* rocksalt lanthanum monoxide: r²SCAN phonon-limited resistivity at 300 K along the best direction in r2SCAN, with any correction for spin-orbit coupling 32.23 μΩ cm
* Nb4Pd5 (I4/mmm, #139): r²SCAN phonon-limited resistivity at 300 K along the best direction in r2SCAN, with any correction for spin-orbit coupling 71.34 μΩ cm
* Sc4SiSe3 (I4/mmm, #139): r²SCAN phonon-limited resistivity at 300 K along the best direction in r2SCAN, with any correction for spin-orbit coupling 19.70 μΩ cm
* La7Ni3 (P63mc, #186): r²SCAN phonon-limited resistivity at 300 K along the best direction in r2SCAN, with any correction for spin-orbit coupling 283.43 μΩ cm
* CaF2-type cobalt disilicide: r²SCAN phonon-limited resistivity at 300 K along the best direction in r2SCAN, with any correction for spin-orbit coupling 9.01 μΩ cm
* Zr3Ni4Ge4 (Immm, #71): r²SCAN phonon-limited resistivity at 300 K along the best direction in r2SCAN, with any correction for spin-orbit coupling 28.07 μΩ cm
* ScZr2N3 (C2/m), spin-orbit: if heavy: r²SCAN phonon-limited resistivity at 300 K along the best direction in r2SCAN, with any correction for spin-orbit coupling 15.85 μΩ cm, ratio of the highest to the lowest resistivity by direction in r2SCAN, with any correction for spin-orbit coupling 1.17, phonon-limited resistivity at 77 K by Ziman's formula in r2SCAN, with any correction for spin-orbit coupling 1.19 μΩ cm, rise of the phonon-limited resistivity with temperature at 300 K 0.454 % per K, Drude lifetime of the electrons at 300 K in r2SCAN, with any correction for spin-orbit coupling 7.0 fs, plasma energy in r2SCAN, with any correction for spin-orbit coupling 6.41 eV
* Nb3P (Pm-3n, #223): r²SCAN phonon-limited resistivity at 300 K along the best direction in r2SCAN, with any correction for spin-orbit coupling 61.13 μΩ cm
* Ca2CuAl2 (Immm, #71): r²SCAN phonon-limited resistivity at 300 K along the best direction in r2SCAN, with any correction for spin-orbit coupling 14.12 μΩ cm
* Y2BC2 (I4/mmm): r²SCAN phonon-limited resistivity at 300 K along the best direction in r2SCAN, with any correction for spin-orbit coupling 16.60 μΩ cm
* B2 ZrZn: r²SCAN phonon-limited resistivity at 300 K along the best direction in r2SCAN, with any correction for spin-orbit coupling 28.20 μΩ cm
* Zr4SiC3 (P63/mmc, #194): r²SCAN phonon-limited resistivity at 300 K along the best direction in r2SCAN, with any correction for spin-orbit coupling 28.22 μΩ cm
* Tm5Ti3N8 (R-3m, #166): r²SCAN phonon-limited resistivity at 300 K along the best direction in r2SCAN, with any correction for spin-orbit coupling 26.56 μΩ cm
* Sc2TiN2 (Immm, #71): r²SCAN phonon-limited resistivity at 300 K along the best direction in r2SCAN, with any correction for spin-orbit coupling 21.92 μΩ cm
* YSc2Zn9 (R-3m, #166): r²SCAN phonon-limited resistivity at 300 K along the best direction in r2SCAN, with any correction for spin-orbit coupling 22.18 μΩ cm
* Sc3Rh4Zn (R-3m, #166): r²SCAN phonon-limited resistivity at 300 K along the best direction in r2SCAN, with any correction for spin-orbit coupling 6.57 μΩ cm
* Mg16InAl12 (I-43m, #217): r²SCAN phonon-limited resistivity at 300 K along the best direction in r2SCAN, with any correction for spin-orbit coupling 16.06 μΩ cm
* MgNiSi2 (P21/m, #11): r²SCAN phonon-limited resistivity at 300 K along the best direction in r2SCAN, with any correction for spin-orbit coupling 8.89 μΩ cm
* In2AsSe (P4/mmm): r²SCAN phonon-limited resistivity at 300 K along the best direction in r2SCAN, with any correction for spin-orbit coupling 13.27 μΩ cm
* Sr3ZnIn (Cmcm, #63): r²SCAN phonon-limited resistivity at 300 K along the best direction in r2SCAN, with any correction for spin-orbit coupling 61.49 μΩ cm
* Sc3Zr2N4 (C2/m, #12): r²SCAN phonon-limited resistivity at 300 K along the best direction in r2SCAN, with any correction for spin-orbit coupling 36.79 μΩ cm
* rocksalt holmium monoselenide (Fm-3m, #225): r²SCAN phonon-limited resistivity at 300 K along the best direction in r2SCAN, with any correction for spin-orbit coupling 36.14 μΩ cm
* ScTcAl (Imma): r²SCAN phonon-limited resistivity at 300 K along the best direction in r2SCAN, with any correction for spin-orbit coupling 22.87 μΩ cm
* Zr2NbGe2 (P4/mbm, #127): r²SCAN phonon-limited resistivity at 300 K along the best direction in r2SCAN, with any correction for spin-orbit coupling 17.62 μΩ cm
* Li2AgGa (F-43m), spin-orbit: if heavy: r²SCAN phonon-limited resistivity at 300 K along the best direction in r2SCAN, with any correction for spin-orbit coupling 8.15 μΩ cm, ratio of the highest to the lowest resistivity by direction in r2SCAN, with any correction for spin-orbit coupling 1.00, phonon-limited resistivity at 77 K by Ziman's formula in r2SCAN, with any correction for spin-orbit coupling 1.33 μΩ cm, rise of the phonon-limited resistivity with temperature at 300 K in r2SCAN, with any correction for spin-orbit coupling 0.370 % per K, Drude lifetime of the electrons at 300 K in r2SCAN, with any correction for spin-orbit coupling 10.0 fs, plasma energy in r2SCAN, with any correction for spin-orbit coupling 7.75 eV
* B1 scandium arsenide: r²SCAN phonon-limited resistivity at 300 K along the best direction in r2SCAN, with any correction for spin-orbit coupling 18.33 μΩ cm, product of density and phonon-limited resistivity at 300 K 88.9 μΩ cm g/cm³
* PrPd4Ag (F-43m, #216): r²SCAN phonon-limited resistivity at 300 K along the best direction in r2SCAN, with any correction for spin-orbit coupling 26.18 μΩ cm
* CsCl-type CaCd, spin-orbit: if heavy: r²SCAN phonon-limited resistivity at 300 K along the best direction in r2SCAN, with any correction for spin-orbit coupling 10.79 μΩ cm, ratio of the highest to the lowest resistivity by direction in r2SCAN, with any correction for spin-orbit coupling 1.00, phonon-limited resistivity at 77 K by Ziman's formula in r2SCAN, with any correction for spin-orbit coupling 2.35 μΩ cm, rise of the phonon-limited resistivity with temperature at 300 K in r2SCAN, with any correction for spin-orbit coupling 0.343 % per K, Drude lifetime of the electrons at 300 K 10.8 fs, plasma energy in r2SCAN 6.48 eV
* Zr4GaC2 (P63/mmc), spin-orbit: if heavy: r²SCAN phonon-limited resistivity at 300 K along the best direction in r2SCAN, with any correction for spin-orbit coupling 29.94 μΩ cm, ratio of the highest to the lowest resistivity by direction in r2SCAN, with any correction for spin-orbit coupling 6.76, phonon-limited resistivity at 77 K by Ziman's formula in r2SCAN, with any correction for spin-orbit coupling 6.40 μΩ cm, rise of the phonon-limited resistivity with temperature at 300 K in r2SCAN, with any correction for spin-orbit coupling 0.384 % per K, Drude lifetime of the electrons at 300 K in r2SCAN, with any correction for spin-orbit coupling 13.4 fs, plasma energy in r2SCAN, with any correction for spin-orbit coupling 2.96 eV
* Sc2N (Fd-3m, #227), spin-orbit: if heavy: r²SCAN phonon-limited resistivity at 300 K along the best direction in r2SCAN, with any correction for spin-orbit coupling 41.60 μΩ cm, ratio of the highest to the lowest resistivity by direction in r2SCAN, with any correction for spin-orbit coupling 1.00, phonon-limited resistivity at 77 K by Ziman's formula 2.69 μΩ cm, rise of the phonon-limited resistivity with temperature at 300 K in r2SCAN, with any correction for spin-orbit coupling 0.436 % per K, Drude lifetime of the electrons at 300 K in r2SCAN, with any correction for spin-orbit coupling 12.9 fs, plasma energy in r2SCAN, with any correction for spin-orbit coupling 3.02 eV
* TiNb2C3 (P-3m1, #164), spin-orbit: if heavy: r²SCAN phonon-limited resistivity at 300 K along the best direction in r2SCAN, with any correction for spin-orbit coupling 21.11 μΩ cm, ratio of the highest to the lowest resistivity by direction in r2SCAN, with any correction for spin-orbit coupling 1.07, phonon-limited resistivity at 77 K by Ziman's formula in r2SCAN, with any correction for spin-orbit coupling 2.05 μΩ cm, rise of the phonon-limited resistivity with temperature at 300 K in r2SCAN, with any correction for spin-orbit coupling 0.438 % per K, Drude lifetime of the electrons at 300 K in r2SCAN, with any correction for spin-orbit coupling 5.8 fs, plasma energy in r2SCAN, with any correction for spin-orbit coupling 6.19 eV